HISS gives a hole-induced peroxide defect in amorphous InGaZnO4 (self-trapped holes, net charge +2) (remark: a learned potential made the glass; not checked against measurements, and a related check on crystals missed) a s.d. of the (+2/0) transition energy level across sites at the valence band maximum (VBM) of 0.17 eV and a site-to-site standard deviation of the +2/0 thermodynamic transition level measured from the valence band maximum (sites at the valence band edge) of 0.19 eV.

HISS gives the +2 charge state of a peroxide created by self-trapping of holes in a-In-Zn-O (In-to-Zn ratio of 1 to 3) (remark: a learned potential made the glass; not checked against measurements, and a related check on crystals missed) a s.d. of the (+2/0) transition energy level across sites at the valence band maximum (VBM) of 0.27 eV and a site-to-site standard deviation of the +2/0 thermodynamic transition level measured from the valence band maximum (sites at the valence band edge) of 0.23 eV.